Simulation summary

At the HISS+SOC level, TiTa2Mn in P4/mmm (remark: without LO-TO splitting) shows a highest zone-center phonon frequency of 298 cm⁻¹.
According to PBEsol, AgAl2S3I in Cm (remark: without LO-TO splitting) has a highest zone-center phonon frequency of 454 cm⁻¹.
According to PBEsol, HfOsCoGa in F-43m (remark: without LO-TO splitting) has a highest zone-center phonon frequency of 209 cm⁻¹.
According to MACE-MPA-0 (machine-learned potential), MoPt3 in P63/mmc (remark: without LO-TO splitting) has a highest zone-center phonon frequency of 170 cm⁻¹.
According to r2SCAN, SrPtO3 in Imma (+2% biaxial strain in the (100) plane) (remark: without LO-TO splitting) has a highest zone-center phonon frequency of 624 cm⁻¹.
According to LDA, ZnSiS3 in R-3 (remark: doubtful: it relaxed to a cell whose proportions differ from the given one's by over 8%; without LO-TO splitting) has a highest zone-center phonon frequency of 468 cm⁻¹.
At the r2SCAN level, trigonal silver dicyanamide (AgC2N3) (remark: without LO-TO splitting) shows a highest zone-center phonon frequency of 2391 cm⁻¹.
According to MACE-MPA-0 (machine-learned potential), Nb3Co in Fm-3m (remark: without LO-TO splitting) has a highest zone-center phonon frequency of 215 cm⁻¹.